First-principles data

## Ag$_{6}$GeF$_{12}$ (space group #148)
r²SCAN results
ΔE$_{f}$: -1.6 eV per atom

## K2NaCrF6 (space group Fm-3m)
r2SCAN+U results
ΔE$_{f}$: -3.2 eV per atom

## BaSiO3 (space group C2/c)
r²SCAN results
ΔE$_{f}$: -3.2 eV per atom
experimental value: BaSiO3 (P212121): formation enthalpy -389.18 kcal/mol, or -3.3753 eV/atom (298 K)

## 6R-lead iodide (space group #166)
r2SCAN+rVV10 results
ΔE$_{f}$: -0.7 eV per atom
experimental value: PbI2 (trigonal, P-3m1): formation enthalpy -175.5 kJ/mol (298 K)

## Al$_{2}$Si$_{2}$O$_{7}$ (space group #15)
r²SCAN results
ΔE$_{f}$: -3.1 eV per atom
experimental value: Al2Si2O7 (metakaolinite): formation enthalpy -792.7 kcal/mol, or -3.125 eV/atom (298 K)

## TlCu(SO$_{4}$)(OH) (space group #11)
r2SCAN+rVV10 results
ΔE$_{f}$: -1.3 eV per atom

## MnGeO$_{4}$ (space group #65)
r2SCAN+U results
ΔE$_{f}$: -1.9 eV per atom

## Lu$_{3}$(SeO$_{3}$)$_{4}$F (space group #173)
r²SCAN results
ΔE$_{f}$: -2.2 eV per atom

## NbVO$_{5}$ (space group #129)
r²SCAN results
ΔE$_{f}$: -2.7 eV per atom

## potassium tetratitanate (K$_{2}$Ti$_{4}$O$_{9}$) (space group #12)
r²SCAN results
ΔE$_{f}$: -3.1 eV per atom

## Sr$_{5}$CaTe$_{6}$ (space group #12)
r2SCAN+rVV10 results
ΔE$_{f}$: -2.0 eV per atom

## tin selenohypodiphosphate (Sn$_{2}$P$_{2}$Se$_{6}$) (space group #14)
r2SCAN+rVV10 results
ΔE$_{f}$: -0.3 eV per atom

## Ti3Sn7O20 (space group Cmmm)
r²SCAN results
ΔE$_{f}$: -2.3 eV per atom

## Tl3PO4 (space group P63)
r²SCAN results
ΔE$_{f}$: -1.7 eV per atom

## Ag$_{2}$P$_{2}$O$_{7}$ (space group #12)
r²SCAN results
ΔE$_{f}$: -1.6 eV per atom

## TlBaAsS$_{4}$ (space group #11)
r2SCAN+rVV10 results
ΔE$_{f}$: -1.0 eV per atom

## Mo$_{9}$Se$_{11}$ (space group #176)
r²SCAN results
ΔE$_{f}$: -0.6 eV per atom

## Tl$_{3}$InF$_{6}$ (space group #225)
r²SCAN results
ΔE$_{f}$: -2.2 eV per atom

## Sr$_{2}$MgSbAs (space group #36)
r2SCAN+rVV10 results
ΔE$_{f}$: -1.2 eV per atom

## LaCu$_{3}$O$_{4}$ (space group #223)
r²SCAN results
ΔE$_{f}$: -1.6 eV per atom

## Ir$_{3}$Cu (space group #166)
r²SCAN results
ΔE$_{f}$: 0.0 eV per atom

## Hf$_{2}$C (space group #227)
r²SCAN results
ΔE$_{f}$: -0.8 eV per atom

## Ca$_{3}$CuRhO$_{6}$ (space group #15)
r²SCAN results
ΔE$_{f}$: -2.2 eV per atom

## Ba$_{2}$InSbSe$_{5}$ (space group #36)
r2SCAN+rVV10 results
ΔE$_{f}$: -1.4 eV per atom

## GdY$_{3}$O$_{6}$ (space group #5)
r²SCAN results
ΔE$_{f}$: -3.8 eV per atom

## BaSeF (space group #12)
r2SCAN+rVV10 results
ΔE$_{f}$: -2.9 eV per atom

## samarium borate (SmBO$_{3}$) (space group #2)
r²SCAN results
ΔE$_{f}$: -3.3 eV per atom

## YScO$_{2}$(O$_{2}$) (space group #8)
r²SCAN results
ΔE$_{f}$: -3.2 eV per atom

## GdBi$_{2}$O$_{4}$I (space group #123)
r²SCAN results
ΔE$_{f}$: -2.1 eV per atom

## NH4Fe(HCO2)Cl2 (space group C2/c)
r2SCAN+U+rVV10 results
ΔE$_{f}$: -0.9 eV per atom

## TiCu$_{2}$P (space group #141)
r²SCAN results
ΔE$_{f}$: -0.6 eV per atom

## lanthanum oxyorthosilicate (La$_{2}$SiO$_{5}$) (space group #15)
r²SCAN results
ΔE$_{f}$: -3.6 eV per atom